Crystal	Space group	Case	Theory	Hole effective mass (harmonic mean over directions) [m_e]	Isotropic shear modulus μ (Hill approximation) [GPa]	Young's modulus E in the Hill approximation [GPa]	C11 [GPa]	C12 [GPa]
ilmenite-type MgGeO3	R-3	at 4 GPa	DFT (PBEsol)	1.957	105.5	268.2	380.3	152.9
PtHfSi	No. 216	-	vdW-DF-C09	0.454	71.36	189.5	253.5	147.9